Calculated properties

Q: What does HSE06 with spin–orbit coupling give for the Ge/Si1−xGex (x = 0.53125) heterojunction on a (001) Si0.75Ge0.25 substrate?
A: The electron barrier from the first layer into the second is -0.201 eV, the hole barrier from the first layer into the second is 0.496 eV, the theoretical first layer's gap is 0.583 eV and the theoretical second layer's gap is 0.879 eV.

Q: What does HSE06 with spin–orbit coupling give for the In0.4375Al0.5625As0.75Sb0.25/In0.375Al0.625As0.75Sb0.25 heterojunction on a (001) GaSb substrate?
A: The electron barrier from the first layer into the second is 0.0643 eV, the hole barrier from the first layer into the second is -0.0242 eV, the theoretical first layer's gap is 0.973 eV and the theoretical second layer's gap is 1.01 eV.

Task: estimate the a dielectric-dependent hybrid with spin–orbit coupling result for β-Al0.25Ga1.75O3/β-Al0.25In0.5Ga1.25O3 on β-Al0.75In0.5Ga0.75O3(010).
Answer: electron barrier from the first layer into the second -0.428 eV, theoretical first layer's gap 5.06 eV and theoretical second layer's gap 4.56 eV

Q: What does HSE06 with spin–orbit coupling give for the ZnxCd1−xSe (x = 0.1875)/CdxMg1−xSe (x = 0.5) heterojunction on a (001) Zn0.125Cd0.875Se substrate?
A: The electron barrier from the first layer into the second is 0.509 eV, the hole barrier from the first layer into the second is 0.349 eV, the theoretical first layer's gap is 1.48 eV and the theoretical second layer's gap is 2.34 eV.